According to r2SCAN+rVV10, TlSe-type InTlTe₂ has a ρ of 7.23 g/cc, a decomposition energy ΔE_d (compound minus competing phases) of -82 meV/atom and a cohesive energy per atom of 2.96 eV atom⁻¹.
According to DFT-r2SCAN, AlCo₃FeSi [Immm, orthorhombic] has a ρ of 7.22 g/cc, a decomposition energy ΔE_d (compound minus competing phases) of -3 meV/atom, a cohesive energy per atom of 4.98 eV atom⁻¹ and a D(E_F) of 0.18 per eV per atom.
At the DFT-r2SCAN level, Rh₂Ru₂Tc₃V [Pmm2, orthorhombic] shows a ρ of 11.38 g/cc, a decomposition energy ΔE_d (compound minus competing phases) of 77 meV/atom, a cohesive energy per atom of 6.02 eV atom⁻¹ and a D(E_F) of 0.96 per eV per atom.
At the DFT-PBE level, AcRbS₂ [R3̄m, rhombohedral] shows a ρ of 4.69 g/cc, a decomposition energy ΔE_d (compound minus competing phases) of -136 meV/atom and a cohesive energy per atom of 4.54 eV atom⁻¹.
According to DFT-r2SCAN, GaCsTe₂ [I4̄2d, tetragonal] has a ρ of 4.74 g/cc, a decomposition energy ΔE_d (compound minus competing phases) of 61 meV/atom and a cohesive energy per atom of 2.86 eV atom⁻¹.
According to r2SCAN+rVV10, SrZnSb2 [P4/nmm] has a ρ of 6.00 g/cc, a cohesive energy per atom of 2.99 eV atom⁻¹ and a D(E_F) of 0.126 per eV per atom.
According to DFT-r2SCAN, AlBO₃ [Pna2₁, orthorhombic] has a ρ of 3.70 g/cc and a cohesive energy per atom of 6.57 eV atom⁻¹.
According to r2SCAN+rVV10, HgAs₂ [Pna2₁, orthorhombic] has a ρ of 7.18 g/cc, a decomposition energy ΔE_d (compound minus competing phases) of 56 meV/atom and a cohesive energy per atom of 2.23 eV atom⁻¹.